Computed values

Si₃N₄ capped with SiO₂, Si atom (bonded to 3 N at 1.80 to 2.12 Å; 3.4 Å from the defect's centre; 6.3 Å into the amorphous Si3N4 from the other interface) at an N vacancy (charge -2; spin moment 1 μB; 4.6 Å into the amorphous Si3N4 from the interface) in a stack / PBEsol ΔSCF on HSE06 geometries (remark: atoms' shifts narrowly missed their lab check; one small model of the interface; atoms move off their sites; the frozen core made Si's shifts 12% too large in test molecules) / initial-state term of the Si 2p XPS chemical shift, measured from the mean peak position within the amorphous Si₃N₄ layer of the model without the defect: -2.13 eV / final-state term in ΔEB(Si 2p), taking the interior mean of the defect-free amorphous Si₃N₄ as zero: -0.21 eV
Si3N4 on Si(001), Si atom (bonded to 1 N at 1.78 Å and 3 Si at 2.36 to 2.55 Å; 2.5 Å from the defect's centre; 1.5 Å into the Si from the interface) at a Si vacancy (charge -1; spin moment 1 μB; 3.8 Å into the Si from the interface) in a stack / PBEsol ΔSCF on HSE06 geometries (remark: atoms' shifts narrowly missed their lab check; one small model of the interface; atoms move off their sites; the frozen core made Si's shifts 12% too large in test molecules) / Si 2p chemical shift due to initial-state effects, relative to the same atom in the defect-free system: 0.48 eV / contribution of final-state screening to the silicon 2p XPS shift compared with the same atom without the defect: 0.00 eV
Si₄O₅N₂-covered Si(001), Si atom (bonded to 2 N at 1.80 to 1.88 Å and 2 Si at 2.40 to 2.51 Å; 1.6 Å from the defect's centre; 1.5 Å into the amorphous Si4O5N2 from the interface) at an N vacancy (charge 0; spin moment 1 μB; 1.6 Å into the amorphous Si4O5N2 from the interface) in a stack / PBEsol ΔSCF on HSE06 geometries (remark: atoms' shifts narrowly missed their lab check; one small model of the interface; the carrier is trapped on other atoms nearby; the frozen core made Si's shifts 12% too large in test molecules; includes this model's interface dipole) / silicon 2p chemical shift excluding final-state screening, referred to the average photoemission line inside the Si without the defect: 1.45 eV / core-hole relaxation contribution to the Si 2p photoelectron binding-energy shift, with zero at the mean line inside the defect-free silicon: 0.63 eV